Simulation summary

r²SCAN run on Mg₃Ba₂ [Fdd2] finished: electric field gradient V_zz at Ba = 5.19 ×10²¹ V/m², Ba-site field-gradient asymmetry parameter = 0.44, magnitude of C_Q(Ba) = 29.6 MHz, position of the highest-frequency peak in the barium NQR spectrum = 15.3 MHz
r²SCAN run on Rh₅Ta₄Sb₅ [I4̄] finished: electric field gradient V_zz at Ta = 2.78 ×10²¹ V/m², Ta-site field-gradient asymmetry parameter = 0.64, magnitude of C_Q(Ta) = 213 MHz, position of the highest-frequency peak in the tantalum NQR spectrum = 43.7 MHz
r2SCAN+U run on PuTlRb₂Cl₆ [P2₁/c] finished: electric field gradient V_zz at Rb = 1.90 ×10²¹ V/m², Rb-site field-gradient asymmetry parameter = 0.95, magnitude of C_Q(Rb) = 6.12 MHz, position of the highest-frequency peak in the rubidium NQR spectrum = 3.49 MHz, electric field gradient V_zz at Tl = -3.32 ×10²¹ V/m², Tl-site field-gradient asymmetry parameter = 0.62
r2SCAN+U run on UScSr₂O₆ [P2₁/c] finished: electric field gradient V_zz at Sr = -4.80 ×10²¹ V/m², Sr-site field-gradient asymmetry parameter = 0.28, magnitude of C_Q(Sr) = 35.4 MHz, position of the highest-frequency peak in the strontium NQR spectrum = 5.86 MHz, electric field gradient V_zz at Sc = 0.50 ×10²¹ V/m², Sc-site field-gradient asymmetry parameter = 0.36
r²SCAN run on ZnCa₂Ge₂ [C2/m] finished: electric field gradient V_zz at Zn = -2.22 ×10²¹ V/m², Zn-site field-gradient asymmetry parameter = 0.07, magnitude of C_Q(Zn) = 6.55 MHz, position of the highest-frequency peak in the zinc NQR spectrum = 1.96 MHz
r²SCAN run on Rh₄RuFe [Pmmm] finished: electric field gradient V_zz at Fe = 1.51 ×10²¹ V/m², Fe-site field-gradient asymmetry parameter = 0.28, electric field gradient V_zz at Ru = 2.28 ×10²¹ V/m², Ru-site field-gradient asymmetry parameter = 0.98, magnitude of C_Q(Ru) = 25.4 MHz, position of the highest-frequency peak in the ruthenium NQR spectrum = 6.74 MHz
r²SCAN run on AlZnCu₄TiSc [P4/mmm] finished: electric field gradient V_zz at Zn = -0.75 ×10²¹ V/m², Zn-site field-gradient asymmetry parameter = 0.00, magnitude of C_Q(Zn) = 2.22 MHz, position of the highest-frequency peak in the zinc NQR spectrum = 0.665 MHz, electric field gradient V_zz at Al = 0.29 ×10²¹ V/m², Al-site field-gradient asymmetry parameter = 0.00
r²SCAN run on Ti₂RhSr₃O₉ [P4/mmm] finished: electric field gradient V_zz at Rh = -4.46 ×10²¹ V/m², Rh-site field-gradient asymmetry parameter = 0.00, electric field gradient V_zz at Ti = 0.51 ×10²¹ V/m², Ti-site field-gradient asymmetry parameter = 0.00, magnitude of C_Q(Ti) = 3.06 MHz, position of the highest-frequency peak in the titanium NQR spectrum = 0.656 MHz
r²SCAN run on BiLiGe₂O₆ [C2/c] finished: electric field gradient V_zz at Li = -0.187 ×10²¹ V/m², Li-site field-gradient asymmetry parameter = 0.28, magnitude of C_Q(Li) = 0.180 MHz, position of the highest-frequency peak in the lithium NQR spectrum = 0.091 MHz, electric field gradient V_zz at Bi = -9.58 ×10²¹ V/m², Bi-site field-gradient asymmetry parameter = 0.93
r2SCAN+U run on VSc₂MnO₆ [P1] finished: electric field gradient V_zz at Mn = 3.70 ×10²¹ V/m², Mn-site field-gradient asymmetry parameter = 0.22, magnitude of C_Q(Mn) = 29.6 MHz, position of the highest-frequency peak in the manganese NQR spectrum = 8.78 MHz, electric field gradient V_zz at V = 6.04 ×10²¹ V/m², V-site field-gradient asymmetry parameter = 0.06
r²SCAN run on TiNbAu4 [P4/mmm] finished: electric field gradient V_zz at Ti = 2.16 ×10²¹ V/m², Ti-site field-gradient asymmetry parameter = 0.00, magnitude of C_Q(Ti) = 12.9 MHz, position of the highest-frequency peak in the titanium NQR spectrum = 2.77 MHz, electric field gradient V_zz at Nb = 4.41 ×10²¹ V/m², Nb-site field-gradient asymmetry parameter = 0.00
r²SCAN run on VNbTa₁₄ [Cmmm] finished: electric field gradient V_zz at Nb = -1.36 ×10²¹ V/m², Nb-site field-gradient asymmetry parameter = 0.45, magnitude of C_Q(Nb) = 10.5 MHz, position of the highest-frequency peak in the niobium NQR spectrum = 1.72 MHz